First-principles data

adsorbed Ir cluster of size n = 4 on Cu(111), minimum-energy surface-parallel geometry
functional: r2SCAN+rVV10
shortest Ir-Ir bond length in the cluster: 2.40 Å
d_min(Cu_surf): 2.49 Å
Σq_Bader over the cluster atoms: -0.73 e
sum of the Hirshfeld spin moments of the cluster atoms: 3.6 μB
E_adh, frozen free-cluster reference (positive = bound): 9.64 eV

slab model of the orthorhombic Pca21 HfO2 (001) surface (free-standing, 2 cation layers), [001] polar axis, F⁻ ions added on the positive face and oxygen replaced with fluorine on the negative, 1 per face per 26 Å², face polarity from the unrelaxed cut
functional: r2SCAN on r2SCAN+rVV10 geometries
remark: not checked against measurements; the film left that phase as it relaxed, and what it became depends on the search; rough, as the bare film leaves this phase
energy change relative to the clean slab per surface charge pair added, with HF uptake and H2O release (negative if favourable): -1.709 eV

OH-terminated amorphous SiO2 (4.1 OH nm⁻²), reaction [C4H10O3P]* + Mo(cht)(CO)3 → [C4H10O3P]Mo(cht)(CO)2* + CO (Mo(cht)(CO)3 = tricarbonyl(cycloheptatriene)molybdenum) at a full inhibitor layer of butylphosphonic acid (bound by BuPO3H2 + OH* → PC4H10O3* + H2O; 3.4 per nm²), 10 Pa gas pressure, 1.45 nm² cell
functional: transition-state theory on r2SCAN+rVV10
remark: not checked against measurements; one patch of a glass that a learned potential made; the separated products may be too high; the slab has a lower form; with estimated vibrations
Arrhenius activation energy of the gaseous product's desorption step, 250 °C: 0.74 eV
lg(A/s⁻¹), desorption of the gaseous product, T = 250 °C: 15.1
log10 k_des (k_des in s⁻¹) for the gaseous product at 250 °C: 7.9

gas-phase reaction CH3N(CH3)CHCH2 → CH3N(CH2)CHCH2 + H
functional: ωB97M(2)//PBE0-D3(BJ)
remark: not checked against measurements
ΔH_rxn at 298 K: 380.0 kJ mol⁻¹

tetragonal ZrO2 (P42/nmc) whose cation sites are 12.5% Gd and 6.25% Ce and whose O sites are 3.12% vacant for charge compensation, zero pressure, one Zr26Gd4Ce2O62 SQS
functional: r2SCAN+rVV10
remark: this method missed its lab check; the tetragonal cell is distorted, and is tetragonal only on average
mean static relative permittivity at constant strain: 34.2
lowest principal low-frequency permittivity at constant strain, electronic plus ionic: 25.7
intermediate principal value of the clamped static dielectric tensor: 33.7
largest principal static dielectric constant at fixed strain: 43.2

NH2/NH-terminated β-Si3N4(0001) (6.0 NH2/nm², 6.0 NH/nm²), etch step (*N)2(*NH)SiH + HF(g) + H2O(g) → (*N)2(*NH)SiF + H2(g) + H2O(g) (HF replacing H, with H2O as the proton's relay), 1.50 nm² surface cell
functional: r2SCAN+rVV10
computed band gap of the thin slab before the reaction step, including surface states: 3.80 eV
computed HOMO–LUMO gap of the thin slab at the transition state, including surface states: 3.66 eV
computed thin-slab band gap including surface states after the reaction step and removal of any gaseous product: 3.85 eV

pseudomorphic Al0.25Ga0.75N/GaN(0001), Ga atom (bonded to 1 H at 1.83 Å and 4 N at 1.99 to 2.02 Å; bonded to the added H; 1.6 Å into the Al0.25Ga0.75N from the interface at the Ga face (0001) of GaN) at interstitial H (charge -1; 2.3 Å into the Al0.25Ga0.75N from the interface at the Ga face (0001) of GaN) in a stack
functional: r2SCAN ΔSCF on HSE06 geometries
remark: atoms' shifts narrowly missed their lab check; one small model of the interface; the alloy is an ordered stand-in; includes this model's interface dipole
Ga 2p core-level shift (CLS) from the mean binding energy inside the GaN in the absence of the defect: -0.60 eV

Al3Sc intermetallic (Pm-3m, cubic), unsupported (111) film with a thickness of 0.71 nm, made, 3-atomic-layer slab, ordered Cl adsorption on the top side at a coverage of 3.5 × 10¹⁴ atoms/cm²
functional: DFT-r2SCAN
Cl height above the topmost atom of the film: 1.91 Å
shortest Cl(ads)–Al interatomic distance: 2.35 Å
shortest Cl(ads)–Sc interatomic distance: 2.55 Å

Cl impurity at the fcc Ir Σ9 (221)[1-10] symmetric tilt GB, solute in place of Ir, solute density per area 4.51 nm⁻²
functional: PBEsol + Landauer transport
remark: the same calculation in r2SCAN missed its lab check on pure metals' clean boundaries; the solute changed the boundary's structure; may not be converged
solute contribution to the specific grain boundary resistance: 0.096 fΩ m²
Sharvin-corrected specific resistance: 0.706 fΩ m²
mean electron reflectance: 58.3 %
Landauer conductance divided by cross-sectional area: 0.8249 ×10¹⁵ S/m²

La substituting for Hf paired with an O vacancy at the 180° domain wall on (010) in polar orthorhombic (Pca2₁) Hf0.5Zr0.5O2, with the tetragonal pattern reversed and the polar layers in register, which is locally Pbca, cations ordered in planes that alternate along c, charge +1, defect at (0, 0, 0) and (0.25, -0.25, 0.25) of the non-polar parent's cell, 3-fold O site, one defect per 53 Å² of wall
functional: PBEsol on r2SCAN+rVV10 geometries
remark: not checked against measurements; the defect's form is only metastable; uncorrected for its images' field, which can attract the wall
E_bind (defect–wall, positive when attractive): 0.066 eV
magnitude of the energy change of the defect from one domain to the other: 0.001 eV

gaseous TaO(NH2)2⁻, singlet, anion of: diamidooxotantalum
functional: ωB97X-D3(BJ)
ZPE: 1.396 eV
lowest harmonic frequency: 107 cm⁻¹
highest harmonic vibrational frequency: 3675 cm⁻¹

diamond cubic Si (Fd-3m, cubic), complex formed by substitutional gallium and iron in an interstitial position, charge 0, spin 3/2, about C3v symmetry, nucleus: Si with 1 Ga at 2.33 Å and 3 Si at 2.34 Å, 4.82 Å from the atom with the most spin
functional: DD-PBE0 on HSE06 geometries
Voronoi spin population of the atom: 0.020 electrons

wurtzite AlN (P63mc), Y on Al's site next to a vacancy of Al, net spin 2 μB at charge +1 and 3 μB at charge 0, in a metastable form at charge 0
functional: HISS
remark: the same atoms are lower as another defect
mass-weighted displacement ΔQ between charge states +1 and 0: 2.13 amu^½ Å
peak atomic displacement for the +1/0 charge-state pair: 0.23 Å

NiAl intermetallic (Pm-3m, cubic), uniaxial tension along [100] superimposed on a constant hydrostatic pressure of 4 GPa, other stress components relaxed, stress and strain relative to the hydrostatic state
functional: DFT-r2SCAN
dilatation at 30% applied strain in tension: 6.1 %
dilatation at 32.5% applied strain in tension: 7.3 %
dilatation at 35% applied strain in tension: 8.5 %
dilatation at 37.5% applied strain in tension: 9.9 %

the gas-phase ion-pair formation e⁻ + BCl2(SMe) → BCl(SMe)⁺ + Cl⁻ + e⁻
functional: B2GP-PLYP-D3(BJ)//ωB97X-D3(BJ)
remark: not checked against measurements
thermochemical threshold at 0 K: 8.30 eV

cleavage by aqueous OH⁻ of the P–O bond in the PSG cluster model PO(OH)2-OSi(OH)3, 3 extra explicit H2O, [etchant] = 1 M, direct route, no adduct
functional: PBE0-D3(BJ)/SMD//B3LYP-D4
remark: this method missed its lab check; the change with temperature is unreliable
log10 of the Eyring rate constant per bond (s⁻¹) at 80 °C and 1 M etchant: -6.8